Within r2SCAN meta-GGA, Pt2MnHf (P4/mmm) is found to have a CIELAB lightness L* of 77, a CIE 1976 a* coordinate of 2, a CIE b* of 1 and a C* value in CIELAB color space of 3.

Within r2SCAN meta-GGA, IrRhY2Ge2 (Pmc21) is found to have a CIELAB lightness L* of 72, a CIE 1976 a* coordinate of -3, a CIE b* of 1 and a C* value in CIELAB color space of 4.

Within r2SCAN meta-GGA, GaRhNb14 (Cmmm) is found to have a CIELAB lightness L* of 83, a CIE 1976 a* coordinate of 0.00, a CIE b* of 6 and a C* value in CIELAB color space of 6.

Within r2SCAN meta-GGA, RuCo2Cr (P4/mmm) is found to have a CIELAB lightness L* of 85, a CIE 1976 a* coordinate of -1, a CIE b* of 1 and a C* value in CIELAB color space of 1.

Within r2SCAN meta-GGA, Ga2RhSc (Cmcm) is found to have a CIELAB lightness L* of 75, a CIE 1976 a* coordinate of 6, a CIE b* of 2 and a C* value in CIELAB color space of 6.

Within r2SCAN meta-GGA, Ag3Sc2GeSe6 (C2/m) is found to have a CIELAB lightness L* of 65, a CIE 1976 a* coordinate of -1, a CIE b* of -6 and a C* value in CIELAB color space of 6.

Within r2SCAN+rVV10, TiRhTe4 (C2/m) is found to have a CIELAB lightness L* of 72, a CIE 1976 a* coordinate of 5, a CIE b* of -4 and a C* value in CIELAB color space of 6.

Within r2SCAN meta-GGA, ZnTiSc2C (P4/mmm) is found to have a CIELAB lightness L* of 74, a CIE 1976 a* coordinate of 0.00, a CIE b* of -4 and a C* value in CIELAB color space of 4.

Ni7La3B2 (R-3m) was studied in r2SCAN meta-GGA, where its CIELAB lightness L* equals 79, its CIE 1976 a* coordinate equals -1, its CIE b* equals -2 and its C* value in CIELAB color space equals 2.

Pd2RhCa3 (Cmmm) was studied in r2SCAN meta-GGA, where its CIELAB lightness L* equals 84, its CIE 1976 a* coordinate equals 0.00, its CIE b* equals 11 and its C* value in CIELAB color space equals 11.

Within r2SCAN meta-GGA, In2Sr3Si4 (C2/m) is found to have a CIELAB lightness L* of 75, a CIE 1976 a* coordinate of 2, a CIE b* of -3 and a C* value in CIELAB color space of 4.

In4Ca9H (I4/m) was studied in r2SCAN meta-GGA, where its CIELAB lightness L* equals 79, its CIE 1976 a* coordinate equals 1, its CIE b* equals 6 and its C* value in CIELAB color space equals 6.

Within r2SCAN meta-GGA, ZnAg7Ba2 (P-4m2) is found to have a CIELAB lightness L* of 87, a CIE 1976 a* coordinate of -2, a CIE b* of 2 and a C* value in CIELAB color space of 3.

Within r2SCAN meta-GGA, La4Ge5Si2 (P2/m) is found to have a CIELAB lightness L* of 76, a CIE 1976 a* coordinate of 3, a CIE b* of 4 and a C* value in CIELAB color space of 5.

Within r2SCAN meta-GGA, AgAu6Sn (Amm2) is found to have a CIELAB lightness L* of 88, a CIE 1976 a* coordinate of 1, a CIE b* of 13 and a C* value in CIELAB color space of 13.

Within r2SCAN meta-GGA, Fe4WMg (F-43m) is found to have a CIELAB lightness L* of 80, a CIE 1976 a* coordinate of -2, a CIE b* of -2 and a C* value in CIELAB color space of 3.

Cu2GeTe4 (I-42m) was studied in r2SCAN+rVV10, where its CIELAB lightness L* equals 54, its CIE 1976 a* coordinate equals 7, its CIE b* equals -11 and its C* value in CIELAB color space equals 13.

Ga2Ru2Mg (P4/mbm) was studied in r2SCAN meta-GGA, where its CIELAB lightness L* equals 75, its CIE 1976 a* coordinate equals 3, its CIE b* equals 13 and its C* value in CIELAB color space equals 14.

Within r2SCAN+rVV10, KMnTe2 (I-4m2) is found to have a CIELAB lightness L* of 43, a CIE 1976 a* coordinate of -10, a CIE b* of -16 and a C* value in CIELAB color space of 19.

Ga3NiY2 (Pmm2) was studied in r2SCAN meta-GGA, where its CIELAB lightness L* equals 76, its CIE 1976 a* coordinate equals 6, its CIE b* equals 8 and its C* value in CIELAB color space equals 10.

RhBaSb (P21/c) was studied in r2SCAN+rVV10, where its CIELAB lightness L* equals 72, its CIE 1976 a* coordinate equals -1, its CIE b* equals 5 and its C* value in CIELAB color space equals 5.

Sc5Mg2Ni2Pd (P4/mbm) was studied in r2SCAN meta-GGA, where its CIELAB lightness L* equals 77, its CIE 1976 a* coordinate equals 3, its CIE b* equals 0.00 and its C* value in CIELAB color space equals 3.

Within r2SCAN meta-GGA, AuPdTi2 (P4/mmm) is found to have a CIELAB lightness L* of 76, a CIE 1976 a* coordinate of 2, a CIE b* of 2 and a C* value in CIELAB color space of 3.

SrBaSi2 (Amm2) was studied in r2SCAN meta-GGA, where its CIELAB lightness L* equals 69, its CIE 1976 a* coordinate equals 3, its CIE b* equals -1 and its C* value in CIELAB color space equals 3.

La2GeSi3 (Pmm2) was studied in r2SCAN meta-GGA, where its CIELAB lightness L* equals 81, its CIE 1976 a* coordinate equals -1, its CIE b* equals 6 and its C* value in CIELAB color space equals 6.

Within r2SCAN meta-GGA, AuIrLa4 (P21/m) is found to have a CIELAB lightness L* of 81, a CIE 1976 a* coordinate of -1, a CIE b* of 15 and a C* value in CIELAB color space of 15.

Within r2SCAN meta-GGA, Ga3Ag5 (P-4m2) is found to have a CIELAB lightness L* of 88, a CIE 1976 a* coordinate of 0.00, a CIE b* of -1 and a C* value in CIELAB color space of 1.

Within r2SCAN+rVV10, PuPaSe4 (P4/mmm) is found to have a CIELAB lightness L* of 68, a CIE 1976 a* coordinate of 2, a CIE b* of 9 and a C* value in CIELAB color space of 9.

Within r2SCAN+rVV10, SnCaSr2O (P4/mmm) is found to have a CIELAB lightness L* of 65, a CIE 1976 a* coordinate of 1, a CIE b* of -2 and a C* value in CIELAB color space of 2.

Within r2SCAN+rVV10, La3Sb2Se (Immm) is found to have a CIELAB lightness L* of 64, a CIE 1976 a* coordinate of 0.00, a CIE b* of -2 and a C* value in CIELAB color space of 2.

AgZr3N (Cmcm) was studied in r2SCAN meta-GGA, where its CIELAB lightness L* equals 79, its CIE 1976 a* coordinate equals -2, its CIE b* equals 10 and its C* value in CIELAB color space equals 10.

Ta4CrMn (P4/mmm) was studied in r2SCAN meta-GGA, where its CIELAB lightness L* equals 81, its CIE 1976 a* coordinate equals 0.00, its CIE b* equals -1 and its C* value in CIELAB color space equals 1.